First-principles data

When an O atom (bonded to 1 Ga and 3 Zn; to 1 Ga and 2 Zn without the defect; 3.80 Å from the defect) at interstitial H (charge +1; as a hydroxyl; nearest metals Zn at 2.4 Å, Zn at 2.5 Å, Zn at 2.5 Å, Zn at 2.6 Å and Zn at 2.6 Å) in a-Ga-Zn-O (cation ratio Ga:Zn = 1:5) is calculated with r2SCAN meta-GGA (remark: not checked against measurements; a learned potential made the glass; without the cell's charged background, about 0.2 eV higher per unit of positive charge; with the core hole its sign may differ), the initial-state O 1s binding-energy shift (relative to its element's mean in the defect-free film) is 0.24 eV and the initial-state O 1s binding-energy shift (relative to the same atom without the defect) is 0.63 eV.

When an O atom (bonded to 1 In, 1 Ga and 1 Zn; 3.39 Å from the defect) at interstitial H (charge -1; as a hydroxyl; nearest metals Ga at 2.4 Å, In at 2.4 Å, Ga at 2.5 Å, Zn at 2.6 Å and Ga at 2.7 Å) in amorphous In-Ga-Zn-O (In:Ga:Zn = 1:4:1) is calculated with r2SCAN meta-GGA (remark: not checked against measurements; a learned potential made the glass; metals trap two of the electrons, and in HSE06 such forms are almost never as stable as charge +1; without the cell's charged background, about 0.2 eV higher per unit of positive charge; with the core hole its sign may differ), the initial-state O 1s binding-energy shift (relative to its element's mean in the defect-free film) is -0.15 eV and the initial-state O 1s binding-energy shift (relative to the same atom without the defect) is -0.30 eV.

We ran r2SCAN meta-GGA on an O atom (bonded to 1 In, 2 Ga and 1 Zn; 3.74 Å from the defect) at an O vacancy (charge +2; the missing O was bonded to 3 Ga; nearest metals Ga at 1.6 Å, Ga at 2.1 Å, Ga at 2.7 Å, Ga at 2.7 Å and In at 3.2 Å) in a-InGaZnO<sub>4</sub> model prepared by cooling at 3 K/ps (remark: not checked against measurements; a learned potential made the glass; includes a lasting rearrangement of the glass; without the cell's charged background, about 0.2 eV higher per unit of positive charge; with the core hole its sign may differ) and found that its initial-state O 1s binding-energy shift (relative to its element's mean in the defect-free film) is 0.22 eV and its initial-state O 1s binding-energy shift (relative to the same atom without the defect) is -0.17 eV.

When an O atom (bonded to 3 Ga; 3.48 Å from the defect) at an O vacancy (charge 0; the missing O was bonded to 3 Ga; nearest metals Ga at 1.4 Å, Ga at 1.9 Å, Ga at 2.7 Å, Zn at 3.2 Å and Ga at 3.5 Å) in a-Ga-Zn-O (cation ratio Ga:Zn = 2:1) is calculated with r2SCAN meta-GGA (remark: not checked against measurements; a learned potential made the glass; with the core hole its sign may differ), the initial-state O 1s binding-energy shift (relative to its element's mean in the defect-free film) is -0.28 eV and the initial-state O 1s binding-energy shift (relative to the same atom without the defect) is -0.66 eV.

We ran r2SCAN meta-GGA on an O atom (bonded to 3 In and 1 Zn; 2.97 Å from the defect) at an O vacancy with one H 4.0 Å away (charge -1; as H on metal; the missing O was bonded to 2 In and 2 Zn; the metals nearest to the vacant site are Ga at 1.6 Å, In at 1.6 Å, Zn at 2.1 Å, Ga at 3.2 Å and Zn at 3.4 Å) in amorphous In-Ga-Zn-O (In:Ga:Zn = 3:1:1) (remark: not checked against measurements; a learned potential made the glass; it may ionize in a larger cell; metals trap two of the electrons, and in HSE06 such forms are almost never as stable as charge +1; without the cell's charged background, about 0.2 eV higher per unit of positive charge; with the core hole its sign may differ) and found that its initial-state O 1s binding-energy shift (relative to its element's mean in the defect-free film) is -0.15 eV and its initial-state O 1s binding-energy shift (relative to the same atom without the defect) is -0.27 eV.

We ran r2SCAN meta-GGA on an O atom (bonded to 1 Ga and 3 Zn; 3.25 Å from the defect) at an O vacancy holding one H (charge +1; as H on metal; the missing O was bonded to 2 Ga and 1 Zn; nearest metals Zn at 1.9 Å, Ga at 2.0 Å, Ga at 3.1 Å, Zn at 3.3 Å and Zn at 3.5 Å) in a-Ga-Zn-O (cation ratio Ga:Zn = 1:1) (remark: not checked against measurements; a learned potential made the glass; without the cell's charged background, about 0.2 eV higher per unit of positive charge; with the core hole its sign may differ) and found that its initial-state O 1s binding-energy shift (relative to its element's mean in the defect-free film) is 0.59 eV and its initial-state O 1s binding-energy shift (relative to the same atom without the defect) is 0.26 eV.

We ran r2SCAN meta-GGA on an O atom (bonded to 3 Ga and 1 Zn; 3.39 Å from the defect) at an O vacancy (charge 0; the missing O was bonded to 3 Ga; nearest metals Ga at 1.6 Å, Ga at 1.7 Å, Ga at 2.1 Å, Zn at 2.8 Å and Ga at 3.0 Å) in a-Ga-Zn-O (cation ratio Ga:Zn = 5:1) (remark: not checked against measurements; a learned potential made the glass; with the core hole its sign may differ) and found that its initial-state O 1s binding-energy shift (relative to its element's mean in the defect-free film) is -0.13 eV and its initial-state O 1s binding-energy shift (relative to the same atom without the defect) is 0.03 eV.

When an O atom (bonded to 2 In and 2 Zn; 3.25 Å from the defect) at an O vacancy (charge 0; the missing O was bonded to 2 In and 2 Zn; nearest metals Zn at 1.5 Å, Zn at 1.6 Å, In at 2.3 Å, In at 2.6 Å and Zn at 2.9 Å) in amorphous In-Zn oxide (In:Zn = 1:2) is calculated with r2SCAN meta-GGA (remark: not checked against measurements; a learned potential made the glass; with the core hole its sign may differ), the initial-state O 1s binding-energy shift (relative to its element's mean in the defect-free film) is 0.04 eV and the initial-state O 1s binding-energy shift (relative to the same atom without the defect) is 0.08 eV.

We ran r2SCAN meta-GGA on an O atom (bonded to 2 In and 2 Zn; 3.12 Å from the defect) at an O vacancy with one H 2.0 Å away (charge -1; as H on metal; the missing O was bonded to 1 In, 1 Ga and 1 Zn; the metals nearest to the vacant site are Zn at 1.6 Å, Ga at 1.7 Å, In at 2.3 Å, Zn at 3.4 Å and In at 3.4 Å) in amorphous In-Ga-Zn-O (In:Ga:Zn = 5:1:6) (remark: not checked against measurements; a learned potential made the glass; it may ionize in a larger cell; metals trap two of the electrons, and in HSE06 such forms are almost never as stable as charge +1; without the cell's charged background, about 0.2 eV higher per unit of positive charge; with the core hole its sign may differ) and found that its initial-state O 1s binding-energy shift (relative to its element's mean in the defect-free film) is -0.04 eV and its initial-state O 1s binding-energy shift (relative to the same atom without the defect) is -0.22 eV.

We ran r2SCAN meta-GGA on an O atom (bonded to 1 In and 2 Ga; 3.63 Å from the defect) at interstitial H (charge -1; as a hydroxyl; nearest metals Ga at 2.6 Å, In at 2.7 Å, Ga at 2.8 Å, Ga at 2.9 Å and Ga at 3.2 Å) in amorphous In-Ga oxide (In:Ga = 1:5) (remark: not checked against measurements; a learned potential made the glass; metals trap two of the electrons, and in HSE06 such forms are almost never as stable as charge +1; includes a lasting rearrangement of the glass; without the cell's charged background, about 0.2 eV higher per unit of positive charge; with the core hole its sign may differ) and found that its initial-state O 1s binding-energy shift (relative to its element's mean in the defect-free film) is 0.30 eV and its initial-state O 1s binding-energy shift (relative to the same atom without the defect) is 0.01 eV.

When an O atom (bonded to 2 In and 1 Ga; 3.32 Å from the defect) at an O vacancy holding one H (charge -1; as H on metal; the missing O was bonded to 1 In, 1 Ga and 2 Zn; nearest metals Ga at 1.8 Å, Zn at 2.1 Å, In at 2.4 Å, Zn at 2.7 Å and Ga at 3.2 Å) in amorphous In-Ga-Zn-O (In:Ga:Zn = 3:2:1) is calculated with r2SCAN meta-GGA (remark: not checked against measurements; a learned potential made the glass; it may ionize in a larger cell; metals trap two of the electrons, and in HSE06 such forms are almost never as stable as charge +1; without the cell's charged background, about 0.2 eV higher per unit of positive charge; with the core hole its sign may differ), the initial-state O 1s binding-energy shift (relative to its element's mean in the defect-free film) is -0.06 eV and the initial-state O 1s binding-energy shift (relative to the same atom without the defect) is 0.00 eV.

When an O atom (bonded to 2 In and 1 Zn; 3.41 Å from the defect) at an O vacancy holding two H (charge +2; as one H on metal and a hydroxyl; the missing O was bonded to 2 In and 2 Zn; nearest metals Zn at 1.9 Å, In at 2.2 Å, In at 2.5 Å, Zn at 2.6 Å and Ga at 3.3 Å) in amorphous In-Ga-Zn-O (In:Ga:Zn = 1:1:2) is calculated with r2SCAN meta-GGA (remark: not checked against measurements; a learned potential made the glass; without the cell's charged background, about 0.2 eV higher per unit of positive charge; with the core hole its sign may differ), the initial-state O 1s binding-energy shift (relative to its element's mean in the defect-free film) is -0.89 eV and the initial-state O 1s binding-energy shift (relative to the same atom without the defect) is 0.05 eV.

When an O atom (bonded to 3 Ga; 2.98 Å from the defect) at an O vacancy (charge 0; the missing O was bonded to 1 In and 2 Ga; nearest metals Ga at 1.7 Å, Ga at 1.8 Å, In at 2.6 Å, In at 3.2 Å and Zn at 3.5 Å) in amorphous In-Ga-Zn-O (In:Ga:Zn = 2:3:1) is calculated with r2SCAN meta-GGA (remark: not checked against measurements; a learned potential made the glass; with the core hole its sign may differ), the initial-state O 1s binding-energy shift (relative to its element's mean in the defect-free film) is 0.25 eV and the initial-state O 1s binding-energy shift (relative to the same atom without the defect) is 0.07 eV.

When an O atom (bonded to 1 In, 1 Ga and 1 Zn; 3.24 Å from the defect) at an O vacancy with one H 3.2 Å away (charge -1; as H on metal; the missing O was bonded to 2 In, 1 Ga and 1 Zn; the metals nearest to the vacant site are Ga at 1.5 Å, In at 1.9 Å, In at 2.1 Å, Ga at 3.7 Å and In at 3.8 Å) in amorphous In-Ga-Zn oxide (In:Ga:Zn = 4:1:1) is calculated with r2SCAN meta-GGA (remark: not checked against measurements; a learned potential made the glass; it may ionize in a larger cell; metals trap two of the electrons, and in HSE06 such forms are almost never as stable as charge +1; includes a lasting rearrangement of the glass; without the cell's charged background, about 0.2 eV higher per unit of positive charge; with the core hole its sign may differ), the initial-state O 1s binding-energy shift (relative to its element's mean in the defect-free film) is 0.11 eV and the initial-state O 1s binding-energy shift (relative to the same atom without the defect) is 0.01 eV.

We ran r2SCAN meta-GGA on an O atom (bonded to 2 In and 1 Ga; 3.76 Å from the defect) at interstitial H (charge -1; as H on metal; nearest metals In at 1.8 Å, Ga at 1.9 Å, Ga at 2.7 Å, Ga at 3.2 Å and In at 3.2 Å) in amorphous In-Ga-Zn-O (In:Ga:Zn = 2:1:1) (remark: not checked against measurements; a learned potential made the glass; the structure isn't a minimum in HSE06; usually not the lowest form at this charge; includes a lasting rearrangement of the glass; without the cell's charged background, about 0.2 eV higher per unit of positive charge; with the core hole its sign may differ) and found that its initial-state O 1s binding-energy shift (relative to its element's mean in the defect-free film) is -0.73 eV and its initial-state O 1s binding-energy shift (relative to the same atom without the defect) is -0.28 eV.

When an O atom (bonded to 3 In and 1 Ga; 2.50 Å from the defect) at an O vacancy holding two H (charge 0; as two H on metals; the missing O was bonded to 4 In; nearest metals In at 2.2 Å, In at 2.2 Å, In at 2.3 Å, In at 2.4 Å and Ga at 3.7 Å) in a-In-Ga-O (cation ratio In:Ga = 2:1) is calculated with r2SCAN meta-GGA (remark: not checked against measurements; a learned potential made the glass; with the core hole its sign may differ), the initial-state O 1s binding-energy shift (relative to its element's mean in the defect-free film) is 0.06 eV and the initial-state O 1s binding-energy shift (relative to the same atom without the defect) is -0.03 eV.

When an O atom (neighbours Ga at 1.85 Å (which has 4 O), Zn at 1.94 Å (4 O), Zn at 1.94 Å (4 O), Zn at 2.32 Å (3 O); 2.58 Å from the defect) at an O vacancy holding one H (charge -1; as H on metal; the missing O was bonded to 1 Ga and 2 Zn; nearest metals Zn at 1.5 Å, Ga at 1.6 Å, Zn at 1.9 Å, Ga at 3.2 Å and Zn at 3.2 Å) in a-Ga-Zn-O (cation ratio Ga:Zn = 1:2) is calculated with r2SCAN meta-GGA (remark: not checked against measurements; a learned potential made the glass; metals trap two of the electrons, and in HSE06 such forms are almost never as stable as charge +1; without the cell's charged background, about 0.2 eV higher per unit of positive charge; with the core hole its sign may differ), the initial-state O 1s binding-energy shift (relative to its element's mean in the defect-free film) is 0.00 eV and the initial-state O 1s binding-energy shift (relative to the same atom without the defect) is -0.44 eV.

We ran r2SCAN meta-GGA on an O atom (bonded to 2 Ga and 1 Zn; 3.35 Å from the defect) at an O vacancy holding one H (charge -1; as H on metal; the missing O was bonded to 1 Ga and 2 Zn; nearest metals Ga at 1.6 Å, Zn at 1.7 Å, Zn at 2.3 Å, Zn at 3.1 Å and Zn at 3.2 Å) in amorphous In-Ga-Zn-O (In:Ga:Zn = 1:1:4) (remark: not checked against measurements; a learned potential made the glass; metals trap two of the electrons, and in HSE06 such forms are almost never as stable as charge +1; without the cell's charged background, about 0.2 eV higher per unit of positive charge; with the core hole its sign may differ) and found that its initial-state O 1s binding-energy shift (relative to its element's mean in the defect-free film) is 0.14 eV and its initial-state O 1s binding-energy shift (relative to the same atom without the defect) is -0.20 eV.

When an O atom (bonded to 1 Ga and 3 Zn; to 1 Ga and 2 Zn without the defect; 2.90 Å from the defect) at an O vacancy (charge +2; the missing O was bonded to 1 Ga and 3 Zn; nearest metals Zn at 2.0 Å, Zn at 2.5 Å, Zn at 2.8 Å, Zn at 2.8 Å and Ga at 3.0 Å) in amorphous In-Ga-Zn oxide (In:Ga:Zn = 1:3:6) is calculated with r2SCAN meta-GGA (remark: not checked against measurements; a learned potential made the glass; includes a lasting rearrangement of the glass; without the cell's charged background, about 0.2 eV higher per unit of positive charge; with the core hole its sign may differ), the initial-state O 1s binding-energy shift (relative to its element's mean in the defect-free film) is 0.16 eV and the initial-state O 1s binding-energy shift (relative to the same atom without the defect) is 0.40 eV.

When an O atom (bonded to 3 In; 3.56 Å from the defect) at interstitial H (charge -1; as H on metal; nearest metals In at 1.8 Å, In at 2.0 Å, Ga at 2.9 Å, In at 3.1 Å and In at 3.3 Å) in a-In-Ga-O (cation ratio In:Ga = 3:1) is calculated with r2SCAN meta-GGA (remark: not checked against measurements; a learned potential made the glass; usually not the lowest form at this charge; without the cell's charged background, about 0.2 eV higher per unit of positive charge; with the core hole its sign may differ), the initial-state O 1s binding-energy shift (relative to its element's mean in the defect-free film) is -0.26 eV and the initial-state O 1s binding-energy shift (relative to the same atom without the defect) is -0.02 eV.

We ran r2SCAN meta-GGA on an O atom (bonded to 3 In and 1 Zn; 3.86 Å from the defect) at interstitial H (charge +1; as a hydroxyl; nearest metals Zn at 2.5 Å, In at 2.6 Å, In at 2.7 Å, In at 2.9 Å and In at 3.1 Å) in a-In-Zn-O (cation ratio In:Zn = 5:1) (remark: not checked against measurements; a learned potential made the glass; without the cell's charged background, about 0.2 eV higher per unit of positive charge; with the core hole its sign may differ) and found that its initial-state O 1s binding-energy shift (relative to its element's mean in the defect-free film) is 0.08 eV and its initial-state O 1s binding-energy shift (relative to the same atom without the defect) is -0.08 eV.

When an O atom (bonded to 1 In and 3 Ga; 3.01 Å from the defect) at an O vacancy holding one H (charge -1; as H on metal; the missing O was bonded to 2 In and 1 Ga; nearest metals Ga at 1.6 Å, In at 2.4 Å, In at 2.5 Å, Ga at 3.2 Å and Ga at 3.4 Å) in a-In-Ga-O (cation ratio In:Ga = 1:2) is calculated with r2SCAN meta-GGA (remark: not checked against measurements; a learned potential made the glass; metals trap two of the electrons, and in HSE06 such forms are almost never as stable as charge +1; includes a lasting rearrangement of the glass; without the cell's charged background, about 0.2 eV higher per unit of positive charge; with the core hole its sign may differ), the initial-state O 1s binding-energy shift (relative to its element's mean in the defect-free film) is 0.45 eV and the initial-state O 1s binding-energy shift (relative to the same atom without the defect) is 0.19 eV.

We ran r2SCAN meta-GGA on an O atom (bonded to 2 In and 1 Zn; to 3 In and 1 Zn without the defect; 1.53 Å from the defect) at interstitial H (charge +1; as a hydroxyl; nearest metals Ga at 2.3 Å, In at 2.7 Å, In at 2.7 Å, In at 2.9 Å and In at 2.9 Å) in amorphous In-Ga-Zn oxide (In:Ga:Zn = 3:1:2) (remark: not checked against measurements; a learned potential made the glass; includes a lasting rearrangement of the glass; without the cell's charged background, about 0.2 eV higher per unit of positive charge; with the core hole its sign may differ) and found that its initial-state O 1s binding-energy shift (relative to its element's mean in the defect-free film) is -0.45 eV and its initial-state O 1s binding-energy shift (relative to the same atom without the defect) is -0.06 eV.

We ran r2SCAN meta-GGA on an O atom (bonded to 2 In and 1 Ga; 3.08 Å from the defect) at an O vacancy (charge +2; the missing O was bonded to 2 In and 1 Ga; nearest metals Ga at 2.4 Å, In at 2.4 Å, In at 2.4 Å, Zn at 3.0 Å and In at 3.6 Å) in amorphous In-Ga-Zn-O (In:Ga:Zn = 1:2:1) (remark: not checked against measurements; a learned potential made the glass; without the cell's charged background, about 0.2 eV higher per unit of positive charge; with the core hole its sign may differ) and found that its initial-state O 1s binding-energy shift (relative to its element's mean in the defect-free film) is 0.26 eV and its initial-state O 1s binding-energy shift (relative to the same atom without the defect) is 0.40 eV.